Calculated properties

r2SCAN predicts that the Hf$_{3}$ZrO$_{8}$ (114) surface (I$\bar{4}$2m) (outermost layer half a layer of O, subsurface half a layer of O and HfZr and, on the other side, outermost layer half a layer of O, subsurface half a layer of O and 2 Hf) has a mean surface energy of 1.27 J/m², a filled surface states above valence top of 1.12 eV and a mean tensile surface stress averaged over directions of 4.3 N/m.